1. Co2ZrSi2 (I4/mmm), +1.5% uniaxial strain along [001]: GGA-PBEsol average DOS within approximately ±0.2 eV of the Fermi level 0.487 states/eV per atom, strain energy E<sub>s</sub> 2.362 meV per atom, uniaxial tensile stress (negative in compression) 4.140 GPa
2. NbVCSi (R3m), lattice parameters set to TaNbCSi values: DFT-LDA average DOS within approximately ±0.2 eV of the Fermi level 0.870 states/eV per atom, mean carrier speed at the Fermi energy 3.519 10⁵ m/s
3. Pb<sub>3</sub>C<sub>2</sub>Ge (P3m1), at p = 2 GPa: LAK average DOS within approximately ±0.2 eV of the Fermi level 0.199 states/eV per atom
4. bcc Fe (Im-3m), -1.2% strain applied along the [001] axis: GGA-PBEsol average DOS within approximately ±0.2 eV of the Fermi level 0.948 states/eV per atom, mean carrier speed at the Fermi energy 4.144 10⁵ m/s, spin polarisation near the Fermi level 44.80 %, max. atomic spin moment m<sub>s</sub> 2.093 μ_B, strain energy E<sub>s</sub> 1.205 meV per atom, uniaxial tensile stress (negative in compression) -2.759 GPa; vs expt.: unstrained Fe (bcc, Im-3m): ordered moment = 2.2 μB (for Fe, 0 K, neutron diffraction)
5. TiSc<sub>3</sub>N<sub>4</sub> (Pm-3m): DFT-LDA (remark: doubtful) average DOS within approximately ±0.2 eV of the Fermi level 0.160 states/eV per atom
6. SbGaNP (Pm), +0.75% strain applied along the [001] axis: GGA-PBEsol average DOS within approximately ±0.2 eV of the Fermi level 0.117 states/eV per atom, strain energy E<sub>s</sub> 0.174 meV per atom, uniaxial tensile stress (negative in compression) 0.412 GPa
7. PbTa4C4Sn (P3m1), on the lattice of GeTa4C4Sn: AM05 average DOS within approximately ±0.2 eV of the Fermi level 0.217 states/eV per atom
8. face-centered cubic Au: GGA-PBEsol average DOS within approximately ±0.2 eV of the Fermi level 0.284 states/eV per atom, mean carrier speed at the Fermi energy 13.36 10⁵ m/s, Hill shear modulus 23.87 GPa, E<sub>VRH</sub> 68.50 GPa, c<sub>11</sub> 192.8 GPa, c<sub>12</sub> 166.1 GPa; vs expt.: shear modulus = 28 GPa (fcc, polycrystal), Young's modulus = 80 GPa (fcc, 293 K), C11 = 186 GPa (single crystal, 298 K, adiabatic), C12 = 163.8 GPa (fcc, single crystal, 298 K)